Computed values

We ran DD-PBE0 on HSE06 geometries on a Ca atom occupying a Ga lattice site next to a Sc atom occupying a Ga lattice site in GaN (charge 0, spin 1/2, about C1 symmetry, nucleus: Ga with 4 N at 1.92 to 1.96 Å, 1.96 Å from the atom with the most spin, the higher in isotropic coupling's size of 2 such) (remark: the isotropic part lacks core polarization) and found that its ⁶⁹Ga isotropic hyperfine coupling is -91.6 MHz and its dipolar hyperfine coupling T(⁶⁹Ga) (A∥ = A$_{iso}$ + 2T) is 1.69 MHz. We ran HSE06+D3(BJ) on an S vacancy with added H near the interface of amorphous HfO$_{2}$ on monolayer WS$_{2}$ (located in the single layer of WS$_{2}$, 1.5 Å off interface #1) (remark: one site in one model; shallow levels aren't counted; the passivant doesn't stay bonded at the defect; its depth differs with its charge) and found that its q$_{stable}$ at E$_{F}$ = E$_{V}$(monolayer WS$_{2}$) is 1 e and its equilibrium charge state (E$_{F}$ at the 1L-WS$_{2}$ CBM) is -1 e. We ran r2SCAN on HSE06 geometries on a Ca atom occupying an Al lattice site next to a Ca atom occupying an Al lattice site in α-Al$_{2}$O$_{3}$ (charge -1, spin 1/2, about C1 symmetry, nucleus: O with 2 Al at 1.85 to 1.92 Å and 2 Ca at 2.12 to 2.22 Å, with the most spin) and found that its ¹⁷O nuclear quadrupole coupling e²Qq/h is -7.80 MHz and its Voronoi spin population of the atom is 0.469 electrons. When interstitial Ag in HfZrO$_{4}$ (space group P2$_{1}$, no. 4) (alloy with an ordered atomic arrangement) is calculated with HSE06 (remark: a lower state may be missing; the carriers may be the host's own; less sure for a partly filled d or f shell; the host's gap may be too narrow; the guest may have taken a host atom's site; this method missed its lab check), the trap level E$_{t}$ − E$_{v}$ (+1/−1) is 4.34 eV and the trap depth E$_{c}$ − E$_{t}$ (+1/−1) is 1.39 eV. We ran BEEF-vdW on rev-vdW-DF2 geometries on an ordered monolayer of the phosphonic acid C4H11O3P (R-PO(OH)2 → RPO3H* + ½ H2, R = butyl) on pristine (110) facet of Cu (3.19 molecules/nm², 2 per cell) (remark: this kind of calculation missed its lab check; such changes were mostly too negative; a thicker slab binds a little more weakly) and found that its ΔΦ is -0.81 eV. We ran RPBE on r2SCAN geometries on tungsten in place of an titanium atom in amorphous Ru$_{50}$Ti$_{50}$ (mean of the per-site values) (remark: not checked against measurements; a learned potential made the glass; only 1 site gave a value) and found that its substitutional defect formation energy (bulk W and bulk Ti reservoirs) is 1.00 eV. When amorphous Ti$_{36}$Al$_{54}$N$_{10}$ (a-Ti$_{36}$Al$_{54}$N$_{10}$) (rapidly cooled from the liquid state) is calculated with r2SCAN on PBEsol geometries (remark: a learned potential made the glass), the N(E$_{F}$) is 0.56 states/(eV atom). When a Ga atom (bonded to 4 O; to 5 O without the defect; 2.24 Å from the defect) at an O vacancy (charge +2; the missing O was bonded to 2 Ga and 2 Zn; nearest metals Zn at 2.1 Å, Ga at 2.2 Å, Ga at 2.5 Å, Zn at 2.6 Å and Zn at 3.1 Å) in gallium zinc oxide (amorphous, 1 Ga per 2 Zn) is calculated with r²SCAN (remark: such values missed their lab check; a learned potential made the glass; includes a lasting rearrangement of the glass), the C_Q(⁷¹Ga) is 21.7 MHz and the EFG tensor asymmetry is 0.85. When a Si vacancy near the interface of SiO2 on the polar faces of 4H-SiC (model 4) (1.3 Å into the 4H-SiC from interface 2, the C face, (000-1), of 4H-SiC against SiO2, at a site bonded to 4 C) is calculated with HSE06 (remark: one site in one model; one charge is only metastable; the defect moves or rebonds away from this site; this method missed its lab check), the Fermi level above the amorphous SiO$_{2}$ VBM at which charge states -2 and -3 have equal formation energy is 6.75 eV and the E$_{CBM}$(a-SiO$_{2}$) − ε(-2/-3) is 0.72 eV. We ran r2SCAN+rVV10//rev-vdW-DF2 on the reaction Pt(CH3)3Cp(g) → Pt(s) + 4 C2H2(g) + 3 H2(g) (remark: this method missed its lab check, putting depositions too far uphill) and found that its ΔE$_{el}$ for the reaction is 9.37 eV, its Gibbs reaction energy at 200 °C, all gases at 1 bar each is 4.48 eV, its Gibbs reaction energy at 300 °C, all gases at 1 bar each is 3.65 eV and its Gibbs reaction energy at 400 °C, all gases at 1 bar each is 2.80 eV. When Mg diffusion along the [1-100] symmetric tilt boundary with a (11-21) boundary plane in hcp Ru is calculated with r²SCAN (remark: this method missed its lab check), the activation energy for diffusion along [1-100] (including any defect formation energy) is 3.24 eV, the activation energy for diffusion along [11-2-6] (including any defect formation energy) is 3.24 eV, the minimum activation energy over directions, referenced to bulk diffusion is -1.66 eV and the lowest grain-boundary diffusion activation energy relative to bulk, including the segregation energy is -2.27 eV. We ran harmonic transition-state theory on RPBE//rev-vdW-DF2 on the reaction Ni(PF3)* → Ni* + PF3* on Ni-terminated δ-Ni2Si(100) (axes b < a < c) precovered with 15.3 Si per nm² (1.05 nm² cell) and found that its log10(k$_{1}$/s⁻¹), forward step, T = 200 °C is 1.7, its log10(k$_{1}$/s⁻¹), forward step, T = 300 °C is 3.8, its log10(k$_{1}$/s⁻¹), forward step, T = 400 °C is 5.3 and its log10(k$_{rev}$/s⁻¹) at 300 °C, per site at unit coverages is 9.7. When an N atom (bonded to 3 C, and to Zr of the surface) of intact adsorbed NEt3 on OH-terminated m-ZrO$_{2}$(-111) (4.5 bridging OH nm⁻²) (coverage 0.75 × 10¹⁴ cm⁻²) is calculated with r2SCAN on r2SCAN+rVV10 geometries, the atoms-in-molecules (AIM) charge on N in the ground state is -1.14 e, the atoms-in-molecules (AIM) charge on N with the core vacancy present and its charge counted is -1.13 e and the screening electrons gained by the adsorbate with the core hole (Bader count, which overstates charge transfer) is 0.13. We ran PBEsol on r2SCAN geometries on an excess V atom in non-crystalline Cu$_{50}$Ta$_{50}$ (geometry-optimized from the largest cavities, site average) (remark: not checked against measurements; a learned potential made the glass) and found that its heat of solution relative to bulk V is 0.85 eV and its saddle-point energy of the lowest-barrier hop relative to bulk V is 1.92 eV. We ran RPBE//rev-vdW-DF2 on the surface reaction AlCl3* → AlCl2* + Cl* over NiAl(110) (Al/Ni termination) at an iPr-amd coverage of 1.2 per nm² (1.64 nm² cell, iPr-amd: N,N'-diisopropylacetamidinate) (remark: the barrier may be too high, as the path starts above the reactants' lowest state) and found that its TS energy vs. gas-phase reactant is 0.50 eV. We ran r2SCAN with HSE06 band edges on a Cu atom occupying a Zr lattice site in ZrSiO$_{4}$ (space group I4$_{1}$/amd, no. 141) (optimal growth conditions for doping, Cu at -0.47 eV and Zr at -9.29 eV on a chemical-potential scale where the pure elements are 0) (remark: not checked against measurements) and found that its formation energy at the VBM for charge state +1 is 4.21 eV, its formation energy at the VBM for charge state -1 is 6.06 eV, its formation energy at the VBM for charge state -2 is 8.17 eV and its formation energy (E$_{F}$ = E$_{g}$/2) is 1.72 eV.